Task: estimate the the RPA on formation and cohesion (on r²SCAN's orbitals) result for orthorhombic perovskite CaZrO$_3$.
Answer: RPA cohesive energy 6.54 eV atom⁻¹

Task: estimate the the RPA on formation and cohesion (on r²SCAN's orbitals) result for BaPt$_2$Sn$_2$ (P2$_1$/m, no. 11).
Answer: RPA cohesive energy 4.78 eV atom⁻¹

Q: What does the RPA on formation and cohesion (on r²SCAN's orbitals) give for ilmenite-type ZnSiO3 (R-3)?
A: The RPA cohesive energy is 5.04 eV atom⁻¹ and the RPA-calculated E$_{form}$ is -2.46 eV atom⁻¹.
Measurements on ZnSiO3 (phase not stated) find a formation enthalpy of -294.6 kcal/mol (298 K).

Q: What does the RPA on formation and cohesion (on r²SCAN's orbitals) give for Ag$_2$CuPS$_4$ (I$\bar{4}$, no. 82)?
A: The RPA cohesive energy is 3.16 eV atom⁻¹ and the RPA-calculated E$_{form}$ is -0.28 eV atom⁻¹.